DFT results

| formula | space group | functional | net moment [μB/atom] |
|---|---|---|---|
| CaSiO3 | I4/mcm | DFT (r2SCAN) | 0.0 |
| Ra₂BiNbO₆ | R-3 | DFT (r2SCAN) | 0.0 |
| KClF₄ (potassium tetrafluorochlorate(III)) | I4/mcm | hybrid DFT (HSE06) | 0.0 |
| cubic double perovskite Rb₂KBiF₆ | - | hybrid DFT (HSE06) | 0.0 |
| rhombohedral lanthanum chromium oxide | - | r2SCAN+U | 0.0 |
| KAlH₂F₂ | P4/mbm | r2SCAN+rVV10 | 0.0 |
| NaMgSb | P4/nmm | r2SCAN+rVV10 | 0.0 |
| YTiB₄ | P6/mmm | DFT (r2SCAN) | 0.0 |
| HfZn3 | Pm-3m | r2SCAN+rVV10 | 0.0 |
| Na₂Si₃O₇ (disodium trisilicate) | Cmc2₁ | r2SCAN+rVV10 | 0.0 |
| cubic lanthanum(III) hydride | - | DFT (r2SCAN) | 0.0 |
| rhombohedral bismuth(III) telluride | - | r2SCAN+D4 | 0.0 |
| Li3NiMnO5 | C2/m | r2SCAN+U | 0.0 |
| InCl | Cmcm | optB86b-vdW | 0.0 |
| Th2Os3Al9 | Cmcm | DFT (r2SCAN) | 0.0 |
| Ba₂NbO₃N | Imm2 | DFT (r2SCAN) | 0.0 |
| Ni₃GaTe₂ | P6₃/mmc | DFT-LDA | 0.0 |
| GaSiAs | P3m1 | DFT (r2SCAN) | 0.0 |
| SnSe (tin(II) selenide) | Pnma | HSE06+D3 | 0.0 |
| Tl₂BiClF₄ | P4/mmm | r2SCAN+rVV10 | 0.0 |
| LaMgSi2 | I41/amd | DFT (r2SCAN) | 0.0 |
| ZrTa₂Tc₂Os | P-3m1 | DFT (r2SCAN) | 0.0 |
| UMoB₂ | Pnma | DFT (r2SCAN) | 0.0 |
| KCu₃Se₃ | Pm-3n | r2SCAN+rVV10 | 0.0 |